DFT results

gas-phase oxidative addition of CH3OH to PtCl2(CO)2 to form PtH(CH3O)Cl2(CO)2 by ωB97M-V//ωB97X-D3(BJ) (remark: this method missed its lab check on transition metals' reaction enthalpies) => H(products) − H(reactants) at 298 K 175.1 kJ/mol, Gibbs free energy of reaction at 100 °C and 1 bar 232.2 kJ/mol, Gibbs free energy of reaction at 200 °C and 1 bar 248.1 kJ/mol, Gibbs free energy of reaction at 300 °C and 1 bar 263.9 kJ/mol, Gibbs free energy of reaction at 400 °C and 1 bar 279.5 kJ/mol